La3Sb2Te (space group #164) by DFT-HSE06 => density of states N(E) averaged over approximately EF ± 0.2 eV 0.304 states/eV per atom
coloradoite (mercury(II) telluride) by HISS => calculated electronic band gap 0.24 eV [expt.: band gap = 0.0 eV (300 K)]
Na2YScSeS3 (space group #6) by r2SCAN+D3(BJ) (remark: doubtful) => CBM effective mass 0.67 m_e
Sr2TiNbO6 (space group #87) by DFT-PBEsol => K0 179 GPa
Mn3VSe8 (space group #164) by vdW-DF-cx (remark: doubtful: it includes the strain energy of another functional's geometry) => ΔH_mix relative to MnSe2 (P-3m1) and VSe2 (P-3m1) 12.87 meV/atom
B3As2Sb (space group Imm2) by optB88-vdW => calculated electronic band gap 1.08 eV
LuCaPO (space group #166) by DFT-PBEsol => E_f -1.95 eV per atom
MgBePb2As4 (space group #82) by BEEF-vdW => V/N 27.4 Å^3/atom